Within r²SCAN, a v_Te^× center (next to 3 Pd and 1 Ta) in a sheet of TaPdNiTe3 (36-atom cell) (remark: doubtful) is found to have a work function of 4.57 eV.
A Ta_Hf^× center in HfTa2Nb2 (R-3m, #166) (35-atom cell) was studied in HSEsol, where its density of states within about 0.4 eV of the Fermi level equals 1.094 states/eV per atom.
A v_Cd^× center (site 4 of 6) in Cd6STe5 (P3m1, #156) (36-atom cell) was studied in HISS, where its calculated widest gap near the Fermi level equals 1.039 eV, its calculated gap between filled and empty levels equals 0.000 eV and its largest spin moment on one atom equals 0.123 μB.
Within BEEF-vdW, the (010) surface of Nb11Mo (Cmmm) (6.9 Å film) is found to have a work function of 4.77 eV.
An atomically thin sheet of Zr2Pt3Se10 (C2/m, #12) (2 layers) was studied in HSEsol+SOC, where its electron affinity equals 4.58 eV.
Within PET-OMAD-S (machine-learned potential), ZrTaW2C4 (P2_1/m, #11) is found to have an energy of formation of -0.37 eV/atom.
A film with its surfaces parallel to the (10-10) planes of MgIn2As2 (about 10 Å thick (on the ordered crystal's own axes), with Tl for the outermost In) was studied in BEEF-vdW, where its density of states within about 0.2 eV of the Fermi level equals 0.612 states/eV per atom.
Within r²SCAN, an As_Bi center (12-fold site) in Ba5Bi2O2 (P4/mmm, #123) (1 in 8) is found to have a lattice constant a of 5.377 Å, a lattice constant c of 10.65 Å, a mean distance from the doped site to its 12 nearest neighbours of 3.897 Å and a change in volume per atom of -0.871 %.
A neutral Ag-on-Al antisite (site 1 of 3) in AgCu4Al3 (Pmma) (32-atom cell) was studied in HSE, where its density of states within about 0.4 eV of the Fermi level equals 0.192 states/eV per atom.
Within r²SCAN, an As_Zn^× center in La2CdZnAs2O2 (P-4m2, #115) (32-atom cell, from the pure elements) is found to have a defect formation energy of 2.57 eV.
Within optB86b-vdW, LaRhNiSnAs(101) surface (P4/nmm, #129) (11.9 Å film) is found to have a work function of 3.41 eV.
A Cu_Ni center in NbIrNiZn (I-4m2, #119) (1 in 8) was studied in r²SCAN-L (remark: doubtful: it includes the strain energy of another functional's geometry), where its substitution energy equals 0.69 eV.
Pb3Sn2S2Te3(010) surface (Cm, #8) (8.7 Å film) was studied in DFT-LDA, where its ionization energy equals 4.83 eV.
ramsdellite-type titanium dioxide(100) surface (4.7 Å film) was studied in HSE (remark: doubtful: it includes the strain energy of another functional's geometry), where its surface energy equals 0.52 J/m2. Experimentally, TiO2 (rutile, P42/mnm) has a mean surface energy of 2.2 J/m² (calorimetry).
Within HSE, PtCoGe (P3m1, #156) is found to have a net moment of 0.50 μB/atom.
Within vdW-DF2, RbKNaCuF6 (F-43m, #216) is found to have a net moment of 0.20 μB/atom.